Simulation summary

We ran HSE06 on r2SCAN+rVV10 geometries on wz-AlN with a cation-site In concentration of 8.33% ((0001) film at +2% biaxial strain, one quasi-random Al44In4N48 cell, lowest unconstrained path found for polarization reversal in 48 formula units) and found that its computed band gap E$_g$ (at the transition state) is 4.21 eV.

When wz-GaN alloyed with As at an anion fraction of 8.33% (stress-free, Ga48N44As4 cell) is calculated with PBEsol (remark: the same calculation in HSE06 missed its lab check), the computed band gap E$_g$ (counting any defect levels) is 1.25 eV.

We ran DD-PBE0 on r2SCAN+rVV10 geometries on CdHfO$_3$ (cadmium hafnate) [R3c] and found that its computed band gap E$_g$ is 4.35 eV.

We ran LDA on Pca2₁ Hf$_{0.5}$Zr$_{0.5}$O$_2$ with 12.5% Ti on the cation sites ((001) film at +2% biaxial strain, one quasi-random Hf14Zr14Ti4O64 cell) (remark: not checked against measurements) and found that its computed band gap E$_g$ (counting any defect levels) is 2.97 eV.

We ran HSE06 on r2SCAN+rVV10 geometries on rs-Al$_{0.67}$Sc$_{0.33}$N with 6.25% Si and 2.08% charge-compensating vacancies on the cation sites (stress-free, one quasi-random Al28Sc16Si3N48 cell) (remark: this method missed its lab check) and found that its computed band gap E$_g$ (counting any defect levels) is 2.54 eV.

We ran PBEsol on polar orthorhombic (Pca21) HfO2 with Si on 6.25% of the cation sites (clamped to the polar phase's (001) plane at -2% biaxial strain, in its own lowest orientation, one quasi-random Hf30Si2O64 cell) (remark: not checked against measurements) and found that its computed band gap E$_g$ (counting any defect levels) is 4.20 eV.

When tetragonal (P42/nmc) ZrO2 with Al on 6.25% of the cation sites, Y on 6.25% of the cation sites and compensating vacancies on 3.12% of the O sites (stress-free, one quasi-random Zr28Al2Y2O62 cell) is calculated with HSE06 (remark: not checked against measurements; the tetragonal cell is distorted, and is tetragonal only on average), the computed band gap E$_g$ (counting any defect levels) is 5.54 eV.

We ran HSE06 on r2SCAN+rVV10 geometries on a 5-layer stack of MoS2 in AbA BaB AbA BaB AbA stacking (sites lettered from the bottom, anions in capitals) (remark: not checked against measurements) and found that its computed band gap E$_g$ is 1.55 eV.

When halite-type ZnO with magnesium replacing 66.7% of the host cations (stress-free, one quasi-random Mg32Zn16O48 cell) is calculated with LDA (remark: the same calculation in HSE06 missed its lab check), the computed band gap E$_g$ (counting any defect levels) is 2.85 eV.

We ran LDA on AbC AcB-stacked antiparallel bilayer HfS$_2$ (at -2% biaxial strain, sites lettered from the bottom, anions in capitals) (remark: not checked against measurements) and found that its computed band gap E$_g$ is 0.57 eV.

We ran r2SCAN+rVV10 on TiO$_2$:Y,P (rutile, 1 Y_Ti + 1 P_Ti in 8 f.u.) (lowest arrangement found, stress-free, space group P1) (remark: not checked against measurements) and found that its computed band gap E$_g$ is 2.71 eV.

When an (010)-oriented 180° domain boundary in polar orthorhombic HfO$_2$, space group Pca2_1 (with the tetragonal pattern kept and the polar layers in register, at +1% biaxial strain across the polar axis) is calculated with r2SCAN+rVV10 (remark: not checked against measurements), the computed band gap E$_g$ (of a single domain, on the supercell's k-mesh) is 4.97 eV, the computed band gap E$_g$ (with the walls, on the supercell's k-mesh) is 4.77 eV, the valence-band offset relative to a single domain is 0.22 eV and the conduction-band edge shift relative to a single domain is 0.02 eV.

When Pca2₁ ZrO$_2$ with 6.25% Sn on the cation sites (stress-free, one quasi-random Zr30Sn2O64 cell) is calculated with r2SCAN+rVV10 (remark: not checked against measurements), the computed band gap E$_g$ (counting any defect levels) is 4.20 eV.

We ran HSE06 on r2SCAN+rVV10 geometries on Y-doped polar orthorhombic Hf$_{0.5}$Zr$_{0.5}$O$_2$ (Pca2₁) with Y on 6.25% of cation sites and charge-compensating vacancies on 1.56% of O sites (clamped to the polar phase's (001) plane at +3% biaxial strain, in its own lowest orientation, one quasi-random Hf15Zr15Y2O63 cell) (remark: not checked against measurements) and found that its computed band gap E$_g$ (counting any defect levels) is 4.98 eV.

We ran r²SCAN on charge-compensated Yb-doped tetragonal HfO$_2$ (P42/nmc) with Yb on 12.5% of cation sites and vacancies on 3.12% of O sites (stress-free, one quasi-random Hf28Yb4O62 cell) (remark: not checked against measurements; the tetragonal cell is distorted, and is tetragonal only on average; 4f levels left out) and found that its computed band gap E$_g$ (counting any defect levels) is 4.76 eV.

When Ca-doped polar orthorhombic Hf$_{0.5}$Zr$_{0.5}$O$_2$ (Pca2₁) with Ca on 3.12% of cation sites and charge-compensating vacancies on 1.56% of O sites ((001) film at -2% biaxial strain, one quasi-random Zr16Hf15CaO63 cell) is calculated with HSE06 on r2SCAN+rVV10 geometries (remark: not checked against measurements), the computed band gap E$_g$ (counting any defect levels) is 5.17 eV.